crystal  space group  method  result
rhombohedral Ti5P2Te4  R-3m  r²SCAN+rVV10  Ti 3d contribution to N(E_F) in states per eV per Ti atom 0.62; P 3p contribution to N(E_F) in states per eV per P atom 0.036; Te 5s contribution to N(E_F) in states per eV per Te atom 0.007; Te 5p contribution to N(E_F) in states per eV per Te atom 0.10
WBe22  Fd-3m  r2SCAN  W 5d contribution to N(E_F) in states per eV per W atom 0.54
HoAu3  Pmmn  r2SCAN  Ho 5d contribution to N(E_F) in states per eV per Ho atom 0.55; Au 5d contribution to N(E_F) in states per eV per Au atom 0.055
orthorhombic Al2Ag3Ba  Cmcm  r2SCAN  Ba 5d contribution to N(E_F) in states per eV per Ba atom 0.88; Ag 4d contribution to N(E_F) in states per eV per Ag atom 0.057; Al 3p contribution to N(E_F) in states per eV per Al atom 0.48
Sr2CuN  Cmcm  r2SCAN  Sr 4d contribution to N(E_F) in states per eV per Sr atom 0.081; Cu 3d contribution to N(E_F) in states per eV per Cu atom 0.017; N 2p contribution to N(E_F) in states per eV per N atom 0.088
tetragonal PdNi3Y2As4  P-4m2  r2SCAN  Y 4d contribution to N(E_F) in states per eV per Y atom 0.33; Ni 3d contribution to N(E_F) in states per eV per Ni atom 0.46; Pd 4d contribution to N(E_F) in states per eV per Pd atom 0.28; As 4s contribution to N(E_F) in states per eV per As atom 0.027; As 4p contribution to N(E_F) in states per eV per As atom 0.25
Ba2ZnGa7  P-4m2  r2SCAN  Ba 5d contribution to N(E_F) in states per eV per Ba atom 0.30; Zn 3d contribution to N(E_F) in states per eV per Zn atom 0.011; Ga 4s contribution to N(E_F) in states per eV per Ga atom 0.040; Ga 4p contribution to N(E_F) in states per eV per Ga atom 0.28
orthorhombic AlRh2Si  Cmcm  r2SCAN  Rh 4d contribution to N(E_F) in states per eV per Rh atom 0.38; Al 3p contribution to N(E_F) in states per eV per Al atom 0.15; Si 3p contribution to N(E_F) in states per eV per Si atom 0.18